wurtzite MgO (space group No. 186), uniaxial [1-100] strain of -1.6% by MACE-MPA-0+D3(BJ) (machine-learned potential) → energy relative to the unstrained structure 1.195 meV atom⁻¹, uniaxial tensile stress (negative in compression) -2.018 GPa
Cd2Hg2Se3Te (space group Pm), +4.5% shear strain between [100] and [001] by GGA-PBEsol → energy relative to the unstrained structure 2.226 meV atom⁻¹, τ_shear 0.528 GPa
wurtzite BN, uniaxial [0001] strain of +0.5% by r2SCAN meta-GGA → energy relative to the unstrained structure 0.419 meV atom⁻¹, uniaxial tensile stress (negative in compression) 5.183 GPa
MgZnSe2 (space group No. 166), uniaxial [0001] strain of -2% by PET-OMat-S (machine-learned potential) → energy relative to the unstrained structure 2.381 meV atom⁻¹, uniaxial tensile stress (negative in compression) -1.903 GPa
Co2Ni3Cu2 (space group No. 160), ε_biax = -3% in the (0001) plane, all other strains zero by EAM (force field) → energy relative to the unstrained structure 27.65 meV atom⁻¹, mean in-plane normal stress in the tension-positive convention -14.46 GPa
Mg2CdZnO4 (space group C2/m), +2% biaxial strain in the (100) plane by GGA-PBEsol → energy relative to the unstrained structure 7.269 meV atom⁻¹, mean in-plane normal stress in the tension-positive convention 5.373 GPa
Pb2SSe (space group No. 10), +2% (010) biaxial strain by GGA-PBEsol → energy relative to the unstrained structure 6.715 meV atom⁻¹, mean in-plane normal stress in the tension-positive convention 1.937 GPa
WZ GaAs, uniaxial [0001] strain of -0.75% by MACE-MPA-0+D3(BJ) (machine-learned potential) → energy relative to the unstrained structure 0.586 meV atom⁻¹, uniaxial tensile stress (negative in compression) -1.096 GPa
AgAuCuSn (space group No. 156), -2% (0001) biaxial strain by r2SCAN meta-GGA (remark: doubtful) → energy relative to the unstrained structure 7.183 meV atom⁻¹
WMoSe4 (space group No. 187), uniaxial [0001] strain of -2.25% by CHGNet 0.3.0+D3(BJ) (machine-learned potential) → energy relative to the unstrained structure 1.780 meV atom⁻¹, uniaxial tensile stress (negative in compression) -1.370 GPa
Cd2WMoO8 (space group No. 3), uniaxial [001] strain of -1.2% by MACE-MPA-0 (machine-learned potential) → energy relative to the unstrained structure 0.801 meV atom⁻¹, uniaxial tensile stress (negative in compression) -1.569 GPa
HgGeSb2 (space group No. 160), uniaxial [0001] strain of -0.8% by MACE-MPA-0 (machine-learned potential) → energy relative to the unstrained structure 0.232 meV atom⁻¹, uniaxial tensile stress (negative in compression) -0.276 GPa